Simulation summary

Calculations on WInO4 [#12] (temperature: 600, bands: hse06, carriers: holes, doping: 19) with strained cells' levels (r2SCAN, without spin-orbit coupling) yield a valence-band deformation potential of 2.1 eV. Calculations on SrCaO4 [#5] with Boltzmann equation in the hybrid HSE06 yield a coherence fraction κ_C/κ_L at 300 K (HSE06, BTE) of 4.21 %, a κ_L anisotropy (max/min) at 300 K from the HSE06 phonon BTE of 1.25, a HSE06 Boltzmann-transport lattice thermal conductivity κ_l along the poorest-conducting direction at 300 K of 4.64 W m-1 K-1, an avg. phonon linewidth/frequency (300 K, BTE, HSE06) of 2.24 % and a directionally averaged HSE06 κ_L at 300 K of 5.3 W m-1 K-1. Calculations on CdZnTe2 [R3m] with HSE06 yield a magnetic moment of 0.00 Bohr magnetons per atom. Calculations on CaC2 [Pa-3] with HSE06 yield a theoretical E_g of 4.60 eV. Calculations on NaTeO3 [R3] with r2SCAN yield a bulk modulus of 87 GPa. Calculations on K23Bi9O24 [Cm] with r2SCAN+rVV10 yield a magnetic moment of 0.00 Bohr magnetons per atom. With r2SCAN+rVV10, we obtain for PdCs4 [#229] an atomic volume of 64.2 Å3/atom. With r2SCAN, we obtain for TaPtLaO6 [#149] (temperature: 300) a κ_L along the highest-κ direction at 300 K (r2SCAN, BTE) of 4.00 W m-1 K-1, a direction-averaged phonon thermal conductivity of the isotopically pure crystal at 300 K from the Boltzmann transport equation with r2SCAN of 3.78 W m-1 K-1, a four-phonon scattering rate of heat-carrying phonons normalized to their total rate at 300 K (Boltzmann equation, r2SCAN functional) of 4.5 %, a mean free path above which phonons carry half of the heat at 300 K (Boltzmann transport, r²SCAN) of 15.8 nm, a lattice thermal conductivity κ_a at 300 K from r2SCAN BTE calculations of 4.00 W m-1 K-1 and a b-axis lattice thermal conductivity at 300 K from the Boltzmann transport equation with r2SCAN of 4.00 W m-1 K-1. Calculations on AlAgGe2As4 [#82] with HSE06 yield a theoretical minimum direct band gap of 0.59 eV and a theoretical band-gap energy (incl. SOC) of 0.50 eV. With r2SCAN+rVV10, we obtain for In2ScS4 [#1] an enthalpy of formation of -1.23 eV/atom. Calculations on In5ZnN6 [#157] with r2SCAN+rVV10 yield an enthalpy of formation of -0.02 eV/atom. With HSE06, we obtain for Au3GdO6 [#147] an enthalpy of formation of -0.94 eV/atom. Calculations on Zn5As2S10 [#21] with r2SCAN yield a magnetic moment of 0.00 Bohr magnetons per atom. Calculations on Bi2SrO4 [#55] with r2SCAN+rVV10 yield an atomic volume of 20.1 Å3/atom. Calculations on La3Ga5O12 [Ia-3d] (wavelength: 213, thickness: 1200, diameter: 40, bias: 3, gap: HSE06, bands: semilocal, shift: 0.72) with a photodiode's simulation (drift-diffusion from r2SCAN and HSE06, with an input set by hand) (remark: with an input set by hand) yield a photodiode f_3dB of 7.07 GHz, a QE at 213 nm of 96 %, a η × f_3dB of 6.77 GHz and a photodiode saturation current density of 1902.3 A/cm². Calculations on the (21-31) surface of OsFePb2O6 [#146] with r2SCAN yield a surface formation energy of 0.79 J m⁻².